Relaxed structures from a DFT study of SiH3SiH2SiH2 adsorbed on Ni/Si-terminated NiSi(111) precovered with 1.9 (EtCp) per nm²

They can include metastable forms and reference structures, such as a clean host or a free molecule. Learned potentials proposed many of the starting structures, and made any amorphous part.

A slab (C21H34Ni56Si67), relaxed in rev-vdW-DF2 with the first 68 atoms held:
178
Lattice="12.7812 0 0 -2.3901 12.0786 0 0 0 27.5" pbc="T T F"
Si 12.391 1.375 6
Si 5.402 4.395 6
Si 11.195 7.415 6
Si 4.207 10.434 6
Ni 7.761 0.351 6.214
Ni 0.773 3.371 6.214
Ni 6.566 6.391 6.214
Ni -0.422 9.41 6.214
Si 2.795 2.331 6.349
Si 8.588 5.351 6.349
Si 1.6 8.37 6.349
Si 7.393 11.39 6.349
Si 8.068 2.721 6.425
Si 1.08 5.741 6.425
Si 6.873 8.76 6.425
Si -0.115 11.78 6.425
Ni 10.09 1.681 6.56
Ni 3.102 4.701 6.56
Ni 8.895 7.721 6.56
Ni 1.907 10.74 6.56
Si 5.46 0.657 6.774
Si 11.253 3.677 6.774
Si 4.265 6.697 6.774
Si 10.058 9.716 6.774
Ni 4.741 2.824 7.511
Ni 10.534 5.844 7.511
Ni 3.546 8.863 7.511
Ni 9.339 11.883 7.511
Ni 1.213 1.257 7.78
Ni 7.007 4.277 7.78
Ni 0.018 7.296 7.78
Ni 5.811 10.316 7.78
Si 7.483 0.404 8.517
Si 0.494 3.424 8.517
Si 6.288 6.443 8.517
Si -0.701 9.463 8.517
Ni 8.646 2.4 8.731
Ni 1.658 5.42 8.731
Ni 7.451 8.439 8.731
Ni 0.463 11.459 8.731
Si 10.668 1.36 8.866
Si 3.16 1.75 8.942
Si 3.68 4.379 8.866
Si 8.953 4.77 8.942
Si 9.473 7.399 8.866
Si 1.965 7.789 8.942
Si 2.485 10.419 8.866
Si 7.758 10.809 8.942
Ni 5.182 0.71 9.077
Ni 10.975 3.73 9.077
Ni 3.987 6.749 9.077
Ni 9.78 9.769 9.077
Si 6.345 2.706 9.291
Si -0.643 5.725 9.291
Si 5.15 8.745 9.291
Si -1.838 11.765 9.291
Ni -0.167 1.853 10.028
Ni 5.627 4.873 10.028
Ni -1.362 7.892 10.028
Ni 4.432 10.912 10.028
Ni 9.087 0.286 10.296
Ni 2.099 3.305 10.296
Ni 7.892 6.325 10.296
Ni 0.903 9.345 10.296
Si 8.368 2.453 11.033
Si 1.38 5.472 11.033
Si 7.173 8.492 11.033
Si 0.185 11.512 11.033
Ni 8.345 10.505 11.247
Ni 3.726 1.441 11.254
Ni 9.54 4.467 11.264
Ni 2.544 7.496 11.27
Si 5.731 0.371 11.412
Si 11.564 3.394 11.402
Si 4.052 3.789 11.44
Si 4.547 6.414 11.412
Si 9.834 6.832 11.431
Si 10.341 9.433 11.416
Si 2.856 9.831 11.447
Si 11.044 0.766 11.471
Ni 6.08 2.719 11.57
Ni -0.926 5.747 11.572
Ni 4.886 8.768 11.576
Ni -2.104 11.785 11.582
Si 7.257 4.736 11.726
Si 6.08 10.771 11.725
Si 1.438 1.741 11.842
Si 0.269 7.741 11.773
Ni 7.639 0.881 12.592
Ni 0.718 3.908 12.596
Ni 6.435 6.933 12.606
Ni -0.532 9.925 12.602
Ni 9.934 2.336 12.809
Ni 2.973 5.363 12.808
Ni 8.729 8.381 12.815
Ni 1.744 11.374 12.81
Si 3.441 1.365 13.625
Ni 4.637 3.378 13.647
Si 9.141 4.38 13.643
Ni 10.28 6.423 13.633
Si 8.019 10.454 13.648
Ni 11.589 0.424 13.698
Si 2.213 7.398 13.673
Ni 3.388 9.419 13.656
Si 11.851 2.821 13.941
Ni 6.859 4.7 13.871
Ni -0.115 7.591 13.941
Ni 5.681 10.742 13.86
Si 6.785 2.495 14.018
Si -0.548 5.35 13.963
Si 5.545 8.542 14.027
Si 10.653 8.704 14.001
Si -1.405 11.589 14.002
Si 3.642 11.723 14.038
Ni 1.103 1.764 14.113
Si 4.84 5.696 14.062
Si 9.322 0.632 14.215
Si 2.452 3.708 14.226
Si 8.077 6.704 14.241
Si 1.143 9.668 14.223
C 7.133 1.648 15.732
C -1.063 10.705 15.709
C 6.215 0.401 15.835
H 1.049 1.58 15.794
C 5.893 7.712 15.753
C 10.815 9.445 15.793
C 8.572 1.096 15.95
C 4.988 6.455 15.86
C 0.377 10.165 15.939
C 7.335 7.171 15.978
H 9.83 9.649 16.244
H 5.229 0.623 16.27
Si 1.578 3.026 16.255
H 3.992 6.664 16.283
H 9.23 1.817 16.462
H 6.89 2.372 16.532
H 7.986 7.902 16.485
C -1.119 8.447 16.535
H 5.643 8.44 16.548
H 7.583 10.522 16.476
H 1.031 10.88 16.467
H -1.323 11.418 16.514
H 9.016 4.915 16.63
C 5.828 5.489 16.643
C 4.662 11.5 16.605
C 7.121 5.882 16.735
H 2.181 8.198 16.654
C 0.168 8.86 16.663
C 5.961 11.878 16.692
H 0.344 3.683 16.8
H 0.76 6.119 16.929
H 11.275 7.491 16.891
H 5.439 4.546 17.036
H 4.263 10.559 16.996
H 11.057 0.525 17.269
C 1.31 8.176 17.341
C 7.089 11.093 17.292
C 8.247 5.15 17.394
H 4.405 2.194 17.52
H 7.881 4.184 17.782
C 1.038 6.745 17.791
Si 3.034 2.519 18.024
H 6.679 10.339 17.985
C 8.159 11.94 17.988
H 9.31 6.907 18.158
H 1.618 8.803 18.201
H 1.929 6.304 18.261
H 8.927 11.297 18.443
C 8.91 5.949 18.524
H 0.215 6.7 18.521
H -0.042 11.545 18.641
H 10.116 0.488 18.783
H 3.149 3.764 18.854
H 9.746 5.384 18.961
H 8.189 6.171 19.324
Si 2.246 0.766 19.373
H 0.808 0.998 19.713
H 3.023 0.653 20.645

A slab (C21H34Ni56Si67), relaxed in rev-vdW-DF2 with the first 68 atoms held:
178
Lattice="12.7812 0 0 -2.3901 12.0786 0 0 0 27.5" pbc="T T F"
Si 12.391 1.375 6
Si 5.402 4.395 6
Si 11.195 7.415 6
Si 4.207 10.434 6
Ni 7.761 0.351 6.214
Ni 0.773 3.371 6.214
Ni 6.566 6.391 6.214
Ni -0.422 9.41 6.214
Si 2.795 2.331 6.349
Si 8.588 5.351 6.349
Si 1.6 8.37 6.349
Si 7.393 11.39 6.349
Si 8.068 2.721 6.425
Si 1.08 5.741 6.425
Si 6.873 8.76 6.425
Si -0.115 11.78 6.425
Ni 10.09 1.681 6.56
Ni 3.102 4.701 6.56
Ni 8.895 7.721 6.56
Ni 1.907 10.74 6.56
Si 5.46 0.657 6.774
Si 11.253 3.677 6.774
Si 4.265 6.697 6.774
Si 10.058 9.716 6.774
Ni 4.741 2.824 7.511
Ni 10.534 5.844 7.511
Ni 3.546 8.863 7.511
Ni 9.339 11.883 7.511
Ni 1.213 1.257 7.78
Ni 7.007 4.277 7.78
Ni 0.018 7.296 7.78
Ni 5.811 10.316 7.78
Si 7.483 0.404 8.517
Si 0.494 3.424 8.517
Si 6.288 6.443 8.517
Si -0.701 9.463 8.517
Ni 8.646 2.4 8.731
Ni 1.658 5.42 8.731
Ni 7.451 8.439 8.731
Ni 0.463 11.459 8.731
Si 10.668 1.36 8.866
Si 3.16 1.75 8.942
Si 3.68 4.379 8.866
Si 8.953 4.77 8.942
Si 9.473 7.399 8.866
Si 1.965 7.789 8.942
Si 2.485 10.419 8.866
Si 7.758 10.809 8.942
Ni 5.182 0.71 9.077
Ni 10.975 3.73 9.077
Ni 3.987 6.749 9.077
Ni 9.78 9.769 9.077
Si 6.345 2.706 9.291
Si -0.643 5.725 9.291
Si 5.15 8.745 9.291
Si -1.838 11.765 9.291
Ni -0.167 1.853 10.028
Ni 5.627 4.873 10.028
Ni -1.362 7.892 10.028
Ni 4.432 10.912 10.028
Ni 9.087 0.286 10.296
Ni 2.099 3.305 10.296
Ni 7.892 6.325 10.296
Ni 0.903 9.345 10.296
Si 8.368 2.453 11.033
Si 1.38 5.472 11.033
Si 7.173 8.492 11.033
Si 0.185 11.512 11.033
Ni 3.745 1.444 11.246
Ni 9.515 4.469 11.279
Ni 2.552 7.482 11.268
Ni 8.344 10.518 11.262
Si 5.74 0.371 11.418
Si 11.511 3.379 11.427
Si 4.582 6.408 11.426
Si 9.849 6.806 11.432
Si 10.342 9.437 11.403
Si 2.847 9.849 11.43
Si 11.036 0.771 11.458
Si 4.052 3.787 11.471
Ni 6.074 2.725 11.582
Ni -0.906 5.73 11.567
Ni 4.871 8.766 11.577
Ni -2.103 11.79 11.578
Si 1.481 1.713 11.723
Si 0.265 7.754 11.733
Si 6.071 10.755 11.745
Si 7.226 4.759 11.822
Ni 7.652 0.848 12.584
Ni 0.646 3.896 12.589
Ni 6.517 6.93 12.623
Ni -0.555 9.949 12.603
Ni 9.908 2.293 12.834
Ni 2.942 5.351 12.818
Ni 8.766 8.368 12.777
Ni 1.746 11.405 12.81
Si 3.404 1.388 13.643
Ni 10.429 6.38 13.629
Si 2.154 7.395 13.642
Ni 3.288 9.435 13.632
Ni 11.553 0.346 13.669
Ni 4.588 3.439 13.691
Si 9.2 4.377 13.651
Si 8.001 10.392 13.672
Ni 1.062 1.675 13.851
Ni -0.125 7.725 13.885
Ni 5.664 10.581 13.89
Si 6.782 2.523 13.955
Si 11.807 2.659 14.046
Si -0.188 5.517 14.012
Si 4.864 5.835 13.973
Si 5.224 8.353 13.975
Si 10.623 8.703 14.04
Si -1.457 11.555 14.026
Si 3.672 11.698 14.02
Ni 6.891 4.771 14.062
Si 9.293 0.552 14.245
Si 2.325 3.634 14.22
Si 1.095 9.737 14.232
Si 8.247 6.742 14.267
C 7.082 1.654 15.669
C 0.141 4.669 15.73
C -1.092 10.718 15.745
C 6.161 0.417 15.796
C 11.969 3.449 15.833
H 6.882 4.399 15.809
C 10.798 9.45 15.841
C 8.506 1.098 15.949
C 1.565 4.079 15.958
C 0.358 10.196 15.967
H 5.153 0.673 16.16
H 10.982 3.703 16.25
H 9.815 9.653 16.294
H 9.17 1.845 16.421
H 2.867 1.37 16.48
H 6.821 2.381 16.461
H 2.233 4.78 16.484
H -0.086 5.401 16.527
Si 7.773 7.28 16.506
H 1.001 10.926 16.484
H -1.354 11.436 16.543
C -0.012 2.455 16.621
H 2.118 8.037 16.624
H 6.757 8.37 16.632
C -1.121 8.474 16.589
C 1.3 2.787 16.699
C 0.164 8.889 16.695
C 4.556 11.583 16.694
C 5.846 11.971 16.814
H 7.615 10.794 16.916
H 12.343 1.528 17.013
H 11.285 7.518 16.962
Si 6.827 5.236 17.11
H 4.126 10.688 17.148
C 2.391 1.951 17.299
H 4.017 3.4 17.299
H 8.923 7.616 17.407
C 1.299 8.176 17.359
H 5.386 5.284 17.517
C 6.937 11.332 17.612
H 0.975 7.169 17.669
H 1.944 1.208 17.979
C 3.488 2.747 18.009
H 9.952 0.054 18.051
H 9.524 3.94 18.135
H 5.849 9.57 18.306
H 2.193 9.947 18.29
H 4.232 2.071 18.457
C 1.854 8.939 18.571
Si 8.127 4.041 18.662
C 6.456 10.391 18.714
H 3.076 3.38 18.81
H 7.614 2.658 18.913
H 2.713 8.407 19.006
H 7.307 9.941 19.245
H 1.086 9.049 19.351
H 5.839 10.934 19.447
H 8.171 4.783 19.959

A slab (C21H34Ni56Si67), relaxed in rev-vdW-DF2 with the first 68 atoms held:
178
Lattice="12.7812 0 0 -2.3901 12.0786 0 0 0 27.5" pbc="T T F"
Si 12.391 1.375 6
Si 5.402 4.395 6
Si 11.195 7.415 6
Si 4.207 10.434 6
Ni 7.761 0.351 6.214
Ni 0.773 3.371 6.214
Ni 6.566 6.391 6.214
Ni -0.422 9.41 6.214
Si 2.795 2.331 6.349
Si 8.588 5.351 6.349
Si 1.6 8.37 6.349
Si 7.393 11.39 6.349
Si 8.068 2.721 6.425
Si 1.08 5.741 6.425
Si 6.873 8.76 6.425
Si -0.115 11.78 6.425
Ni 10.09 1.681 6.56
Ni 3.102 4.701 6.56
Ni 8.895 7.721 6.56
Ni 1.907 10.74 6.56
Si 5.46 0.657 6.774
Si 11.253 3.677 6.774
Si 4.265 6.697 6.774
Si 10.058 9.716 6.774
Ni 4.741 2.824 7.511
Ni 10.534 5.844 7.511
Ni 3.546 8.863 7.511
Ni 9.339 11.883 7.511
Ni 1.213 1.257 7.78
Ni 7.007 4.277 7.78
Ni 0.018 7.296 7.78
Ni 5.811 10.316 7.78
Si 7.483 0.404 8.517
Si 0.494 3.424 8.517
Si 6.288 6.443 8.517
Si -0.701 9.463 8.517
Ni 8.646 2.4 8.731
Ni 1.658 5.42 8.731
Ni 7.451 8.439 8.731
Ni 0.463 11.459 8.731
Si 10.668 1.36 8.866
Si 3.16 1.75 8.942
Si 3.68 4.379 8.866
Si 8.953 4.77 8.942
Si 9.473 7.399 8.866
Si 1.965 7.789 8.942
Si 2.485 10.419 8.866
Si 7.758 10.809 8.942
Ni 5.182 0.71 9.077
Ni 10.975 3.73 9.077
Ni 3.987 6.749 9.077
Ni 9.78 9.769 9.077
Si 6.345 2.706 9.291
Si -0.643 5.725 9.291
Si 5.15 8.745 9.291
Si -1.838 11.765 9.291
Ni -0.167 1.853 10.028
Ni 5.627 4.873 10.028
Ni -1.362 7.892 10.028
Ni 4.432 10.912 10.028
Ni 9.087 0.286 10.296
Ni 2.099 3.305 10.296
Ni 7.892 6.325 10.296
Ni 0.903 9.345 10.296
Si 8.368 2.453 11.033
Si 1.38 5.472 11.033
Si 7.173 8.492 11.033
Si 0.185 11.512 11.033
Ni 8.339 10.504 11.245
Ni 3.733 1.443 11.264
Ni 9.541 4.466 11.277
Ni 2.544 7.491 11.263
Si 5.726 0.363 11.421
Si 11.559 3.38 11.427
Si 4.053 3.782 11.445
Si 4.531 6.398 11.426
Si 9.835 6.831 11.432
Si 10.337 9.439 11.417
Si 2.854 9.829 11.442
Si 11.043 0.763 11.502
Ni 6.085 2.714 11.563
Ni -0.925 5.744 11.575
Ni 4.88 8.76 11.57
Ni -2.1 11.795 11.604
Si 7.256 4.731 11.729
Si 6.075 10.771 11.726
Si 1.446 1.732 11.752
Si 0.272 7.736 11.769
Ni 7.633 0.881 12.594
Ni 0.71 3.907 12.583
Ni 6.431 6.921 12.591
Ni -0.537 9.913 12.603
Ni 9.938 2.343 12.831
Ni 2.962 5.315 12.825
Ni 8.72 8.375 12.812
Ni 1.728 11.358 12.814
Ni 4.621 3.354 13.632
Ni 10.266 6.413 13.633
Ni 3.374 9.408 13.643
Si 8.003 10.452 13.642
Ni 11.589 0.417 13.735
Si 3.383 1.334 13.654
Si 9.135 4.374 13.663
Si 2.209 7.367 13.666
Ni 1.062 1.707 13.916
Ni 6.851 4.693 13.872
Ni -0.132 7.568 13.928
Ni 5.663 10.749 13.857
Si 6.768 2.487 14.025
Si 11.877 2.808 14.007
Si -0.56 5.326 13.966
Si 5.535 8.547 13.985
Si 10.645 8.698 13.994
Si -1.366 11.576 14.04
Si 3.617 11.719 14.039
Si 4.827 5.668 14.068
Si 9.317 0.634 14.226
Si 8.06 6.699 14.248
Si 1.137 9.627 14.225
Si 2.388 3.593 14.259
C 7.111 1.635 15.739
C 5.862 7.74 15.713
C -1.051 10.668 15.731
C 6.167 0.405 15.834
C 4.972 6.476 15.845
C 10.79 9.434 15.791
C 8.539 1.054 15.959
C 7.306 7.226 15.967
C 0.375 10.084 15.954
H 3.972 6.694 16.25
H 9.803 9.661 16.225
H 5.182 0.645 16.264
H 7.951 7.987 16.436
H 9.194 1.752 16.502
H 6.882 2.365 16.537
H 10.652 3.355 16.547
C -1.181 8.41 16.531
H 5.593 8.478 16.493
H 7.52 10.462 16.464
H 1.036 10.778 16.498
H -1.289 11.375 16.546
Si 2.376 3.713 16.616
H 2.026 7.824 16.594
C 4.593 11.48 16.594
C 5.809 5.561 16.691
C 0.122 8.77 16.653
C 5.902 11.825 16.675
C 7.088 5.987 16.796
H 9.053 5.185 16.896
H 11.189 7.462 16.886
H 3.665 3.067 17.045
H 4.177 10.545 16.978
H 5.423 4.641 17.135
H 2.417 5.122 17.14
H 10.977 0.429 17.336
C 1.211 7.998 17.324
C 7.006 11.012 17.28
H 0.581 1.175 17.432
C 8.196 5.362 17.575
H 0.832 7.005 17.614
Si 0.719 2.604 17.849
Si 11.431 3.693 17.777
H 11.648 5.174 17.785
H 6.57 10.242 17.939
H 7.879 4.376 17.954
C 8.056 11.836 18.028
H 2.214 9.7 18.274
H 9.034 7.219 18.384
C 1.798 8.718 18.546
H 8.809 11.18 18.49
C 8.654 6.25 18.743
H 9.991 0.369 18.822
H 10.594 3.343 18.97
H 2.608 8.122 18.992
H 1.158 2.606 19.287
H 9.459 5.766 19.312
H 1.029 8.881 19.315
H 7.818 6.449 19.429
